Simulation summary

near-interface O vacancy in Al₂O₃/Si(001), Al₂O₃/Si(001) interface 1 (upper Si face), 4.3 Å into the a-Al₂O₃, site coordinated by 3 Al | HSE06 (remark: one site in one model; one charge is only metastable; includes a wider rearrangement of the stack; not converged with the cell's size; an unsure charge correction; a lower structure may be missing; this method missed its lab check; includes rebonding) | unrelaxed charge transition level (+1 → +2, initial-state geometry) with respect to the valence band top of Si: 0.00 eV | E_rel (q: +1 → +2, after the vertical transition): 2.05 eV | offset ΔQ of the potential energy minima in the configuration coordinate diagram, +2/+1: 17.6 amu^½ Å
Heusler ScPt₂In, structure optimized with r2SCAN | PBEsol (remark: the lattice has imaginary phonons at 295 K in one or more functionals) | ρλ at constant λ: 9.67 ×10⁻¹⁶ Ω m²
beta-silicon nitride in P6₃/m, hexagonal, point defect Nb_Si, spin-polarized, total moment 2 μB at charge state -1 and 1 μB at charge state -2 | HISS (remark: such barriers missed their lab check, and real ones can be far lower) | classical electron-capture energy barrier from the crossing of the configuration-coordinate curves, initial charge -1: 0.01 eV | non-radiative electron-capture barrier by Marcus theory, starting from charge state -1: 0.03 eV
Si-for-Hf substitution at the (010)-plane 180° ferroelectric domain wall in o-phase (Pca2_1) Hf₀.₅Zr₀.₅O₂, with the tetragonal pattern kept and the polar layers in register, cations ordered in planes that alternate along c, at -2% biaxial strain across the polar axis, charge 0, defect at (0, 0, 0) of the non-polar parent's cell, one defect per 53 Å² of wall, wall moving with oxygen staying in its cation tetrahedron | r2SCAN+rVV10 (remark: not checked against measurements) | clean-wall barrier for an equal wall area: 0.116 eV
the gas-phase ion-pair formation e⁻ + Ru(CO)2(PH3) → Ru(CO)(PH3)⁻ + CO⁺ + e⁻ | ωB97M-V//ωB97X-D3(BJ) (remark: not checked against measurements) | thermodynamic threshold (T = 0 K): 15.05 eV
α-Al₂O₃ (0001), hydroxylated to 15.3 bridging OH per nm², with 0.7 HF adsorbed per nm², surface unit cell of 1.37 nm² | r2SCAN+rVV10 (remark: a rebuilt layer, which a real surface needn't reach) | valence band edge of the slab, referenced to the vacuum level: -5.65 eV | E_LUMO − E_vac of the slab: -0.60 eV
low-density amorphous InGaZnO₄ (4.75 g/cm³), In atom (neighbours O at 2.08, 2.08, 2.13, 2.15 and 2.52 Å; nearest metal Ga at 3.14 Å; 2.33 Å from the defect) at an O vacancy (charge +1; the missing O was bonded to 2 In and 1 Ga; nearest metals Ga at 1.7 Å, In at 2.3 Å, In at 2.3 Å, Ga at 3.3 Å and Zn at 3.3 Å) | HSE06 on r2SCAN geometries (remark: a learned potential made the glass; this form is never the stable one in HSE06) | spin-up minus spin-down s-electron count in the atomic PAW sphere: 0.014 electrons | p-electron spin moment of the atom within its PAW sphere: 0.004 electrons | net spin of d character in the atom's projector augmented-wave sphere: 0.001 electrons
silver at the coincidence-lattice interface between the (001) faces of Cu and TiN, solute replacing the most compressed Cu atom, one per 0.83 nm², 13:9 surface-cell coincidence, 33.7° rotation, strain on TiN 1.5% and 1.5% | r2SCAN (remark: not checked against measurements; an idealized interface, with no sites tried inside the TiN) | solute segregation energy, referenced to a substitutional site in bulk Cu (negative values favour segregation): -0.10 eV
initially bare α-quartz SiO2(0001), closed by siloxane bridges, then modified (added HF: 0.7 per nm²), recoil ejection of F from the surface, outermost F atom with 1 F-Si bond to the surface, recoil along the outward surface normal, 1.44 nm² cell, 0 K | PBEsol on r2SCAN geometries (remark: not checked against measurements) | vertical dissociation energy for removing a neutral fluorine atom at fixed geometry: 7.38 eV
Ti in P63/mmc, slip by 1/3[1-100] on (0001), under 2% tensile biaxial strain in the plane | LDA on r2SCAN geometries (remark: not checked against measurements) | unstable stacking energy, atoms relaxed only perpendicular to the fault plane: 422 mJ/m² | γ-surface energy at the full slip vector, atoms relaxed only perpendicular to the slip plane: 356 mJ/m²
gas-phase reaction Sn(iPr)(NMe2)3 + NH3 → Sn(NH2)(NMe2)3 + C3H8 | transition-state theory on CCSD(T)//PBE0-D3(BJ) (remark: not checked against measurements; the barrier from the reactants' complex may be much higher) | log10 of the rate per molecule in s⁻¹ at a co-reactant partial pressure of 100 Pa and 200 °C: -17.1 | log10 of the rate per molecule in s⁻¹ at a co-reactant partial pressure of 100 Pa and 300 °C: -13.6 | log10 of the rate per molecule in s⁻¹ at a co-reactant partial pressure of 100 Pa and 400 °C: -11.1
hydroxylated β-Ga2O3(010), with 5.8 terminal OH and 5.8 bridging OH per nm², O atom (in ClMoO2; bonded to Mo) of the adsorbed product of the step O-H* + MoO2Cl2 → O-MoO2Cl* + HCl, coverage 0.73 per nm² | HSE06 ΔSCF on r2SCAN+rVV10 geometries (remark: not checked against measurements; the product may have lower forms) | O 1s binding energy shift relative to O bonded to Mo in gas-phase MoO₂Cl₂: -2.14 eV
Pca2₁ Hf₀.₅Zr₀.₅O₂ with 6.25% Y on cation sites, compensated by vacancies on 1.56% of O sites, (001) layer, -1% biaxial strain, one quasi-random Hf₁₅Zr₁₅Y₂O₆₃ structure, lowest polarization-inversion path found with no constraint on the path, 32 formula units | r2SCAN+rVV10 | saddle-point volume per cation site: 33.52 Å³ | calculated energy band gap (at the transition state): 4.07 eV
cubic boron arsenide in F4̄3m, cubic, point defect Hᵢ | DD-RSH-CAM | d_NN(H–B) at q = +1: 1.25 Å | d_NN(H–B) at q = 0: 1.20 Å | d_NN(H–B) at q = -1: 1.21 Å
an isolated pair of neutral Cl and Te atoms, lowest electronic state found, positive if the Te end is positive | scalar-relativistic r2SCAN | dipole moment μ at an interatomic distance of 2 Å: -0.06 D | dipole moment μ at an interatomic distance of 2.2 Å: 0.80 D
dissociation of adsorbed Si₂Cl₆ into adsorbed SiCl₂SiCl₃ and Cl on the Ni/Si-terminated NiSi(111) surface | RPBE//rev-vdW-DF2 | E_TS relative to the gas-phase reactant: 1.27 eV
iridium in Fm3̄m, cubic, Pd substituting for Ir at the (111) coherent twin boundary | r2SCAN | Bader charge on Pd at the site closest to the fault plane: 0.03 e | shortest interatomic distance from Pd at the site adjacent to the fault plane (closest site): 2.737 Å | Bader charge on Pd in the bulk-like region far from the fault: 0.05 e | d_NN(Pd) far from the fault: 2.737 Å | relaxation volume far from the fault: 0.5 Å³
Al(N(CH₃)₃)* → Al* + N(CH₃)₃* on the Mo(110) surface | RPBE//rev-vdW-DF2 (remark: this method puts whole depositions too far uphill) | energy change of the surface reaction, each species adsorbed on its own: 0.74 eV
the reaction SiCl3* → SiCl2* + Cl* on Co/Si-terminated CoSi2(110) | RPBE//rev-vdW-DF2 | E_TS − E_IS, with the adsorbed reactant as initial state: 0.17 eV
gaseous PH2Cl | PBE0-D3(BJ) | magnitude of the dipole moment: 1.44 D | E(HOMO): -7.74 eV | calculated energy difference between the LUMO and the HOMO: 6.54 eV | zero-point energy (ZPE): 48.6 kJ/mol | entropy at 298 K and standard pressure: 256 J/(mol K) | harmonic ν̃ of the most intense IR band: 518 cm⁻¹
Ge-Ge bond cleavage by HF in the germanium cluster model GeH₂(OH)-GeH₃ in water, microsolvated by 3 extra waters, 1 mol/L etchant, associative route | ωB97M-V/SMD//B3LYP-D4 (remark: this method missed its lab check; in ωB97M-V/SMD it lies below a neighboring minimum, so is no barrier from that side) | free energy of the third transition state (2 hydrogen transfers) relative to the isolated reactants at 25 °C: 134.8 kJ/mol
SiGe (F-43m) with Ga on 0.926% of the Ge sites (2.2×10²⁰ cm⁻³), ordered alloy, periodic array of neutral dopants, at the undoped r2SCAN lattice, no spin-orbit coupling | TASK on r2SCAN geometries (remark: not checked against measurements) | ΔE_V on doping (host-core aligned): 0.044 eV | fraction of spectral weight preserved at the valence band edge: 98 % | Ga-projected weight of the valence-band edge: 1.5 % | ΔE_CBM (doped minus undoped, host cores aligned): 0.018 eV | fraction of spectral weight preserved at the conduction band edge: 99 % | gallium character of the conduction band edge: 0.3 %
Al(N(CH₃)₂)2F* → Al(N(CH₃)₂)2* + F* on the Al/Ir-terminated IrAl(110) surface | optB88-vdW//rev-vdW-DF2 (remark: the same calculation in rev-vdW-DF2 missed its lab check) | E_TS − E_IS, with the adsorbed reactant as initial state: 1.13 eV | E_TS relative to the gas-phase reactant: -2.01 eV
gas-phase dissociative ionization e⁻ + iPrCpH → C7H9⁺ (SMILES C[CH]C1=CC=CC1) + CH3 + 2 e⁻, parent molecule: 1-isopropylcyclopentadiene | r2SCAN-D4//ωB97X-D3(BJ) | thermodynamic threshold (T = 0 K): 9.01 eV